HSE06@PBE gives Se substituting for S in rock-salt MgS (Fm-3m) (1 in 16) a calculated widest gap in the density of states around EF of 3.728 eV and a calculated energy gap between occupied and unoccupied states of 3.728 eV.
PBE+D3(BJ) predicts that 4H-tin disulfide has a mean atomic volume of 22.5 Å³/atom.
DFT (r2SCAN) predicts that a neutral copper-on-indium antisite defect in CuInGeSe4 (No. 82) (35-atom cell) has an average displacement of first-nearest-neighbor atoms away from the defect site of -0.213 Å and a largest atomic shift in the host crystal of 0.234 Å.
DFT (PBE) gives La4Te3SO4 (Cm) a mean atomic volume of 22.9 Å³/atom.
SevenNet-0 (machine-learned potential) predicts that germanium-site gallium in Si7Ge (No. 215) (1 in 4) has a substitution energy of 0.13 eV.
HSEsol predicts that a (010) thin film of gold monoselenide (AuSe) (about 8 Å thick, with Ag for the outermost Au) has an IP of 4.97 eV.
hybrid DFT (HSE06) predicts that tellurium-site arsenic in CaTe2 (No. 205) (1 in 16) has a calculated widest gap in the density of states around EF of 1.210 eV, a calculated energy gap between occupied and unoccupied states of 0.835 eV, a net magnetic moment of the simulation cell (spin only) of 1 μ_B and a maximum site-projected spin moment of 0.306 μ_B.
DFT-LDA predicts that the (11-20) surface of MoN (P63/mmc) (5.6 Å film) has a density of states within about 0.2 eV of the Fermi energy of 0.575 states/eV per atom.
DFT (PBE) predicts that the (0001) surface of Rh3Si2 (P-3m1) (15.1 Å film) has a density of states within about 0.2 eV of the Fermi energy of 0.451 states/eV per atom.
DFT (r2SCAN) gives a neutral magnesium interstitial in MgZnSe2 (No. 166) (28-atom cell) a largest atomic shift in the host crystal of 2.868 Å.
rSCAN gives Cd2HgTe3 (No. 6) (remark: doubtful: it includes the strain energy of another functional's geometry) an E_f of -0.43 eV/atom.
DFT (r2SCAN) predicts that MgSnSb2 (No. 160) has a length of lattice vector a of 4.638 Å and a lattice parameter c of 22.42 Å.
DFT (PBEsol) predicts that the (100) surface of SnSi3 (P2/m) (22.8 Å film, hydrogen-capped) has a γ (relative to bulk and molecular H2) of 0.262 J/m^2.
DFT (r2SCAN) predicts that the L10 NiPd(110) surface (5.7 Å film) (remark: doubtful: it includes the strain energy of another functional's geometry) has a surface formation energy of 1.93 J/m^2.
DFT (PBE) predicts that a neutral sulfur-on-selenium antisite defect in HfSSe (No. 10) (24-atom cell, from the pure elements) (remark: doubtful: it includes the strain energy of another functional's geometry) has an E_form of -0.48 eV.
DFT (PBEsol) gives the Li2AuSn(110) surface (No. 216) (4.6 Å film) a surface formation energy of 0.73 J/m^2.
DFT (r2SCAN) gives the (001) facet of barium tellurite (BaTeO3) (No. 11) (13.5 Å film) an IP of 5.33 eV.
DFT-LDA predicts that the RhTaO4(110) surface (No. 109) (7.1 Å film) has an IP of 6.75 eV.
DFT (PBE) gives the WMo3N4(11-20) surface (No. 187) (5.7 Å film) a density of states within about 0.2 eV of the Fermi energy of 0.566 states/eV per atom.
PBE+D3(BJ) gives a neutral missing niobium atom in NbWS4 (No. 59) (24-atom cell, from the pure elements) an E_form of 6.48 eV.
DFT (PBE) gives PtTe2 (P-3m1) (remark: doubtful) a density of states within about 0.4 eV of the Fermi energy of 0.375 states/eV per atom.
DFT (PBEsol) predicts that the trigonal tellurium(0001) surface (No. 152) (6.0 Å film) has an EA of 4.86 eV. In experiments on Te (P3121), the electron affinity is 4.6 eV.
DFT (r2SCAN) predicts that neutral hydrogen in an interstitial position in ε-FeSi-type nickel monosilicide (32-atom cell) has a density of states within about 0.4 eV of the Fermi energy of 0.340 states/eV per atom.
DFT (PBE) gives a (001) thin film of hafnium carbide (HfC) (about 12 Å thick, with Nb for the outermost Hf) a mean nearest-neighbour distance of 2.193 Å, a thickness between the outermost atoms of 9.160 Å and a minimum distance d_min from a substitution site to any atom in the rest of the slab of 2.047 Å.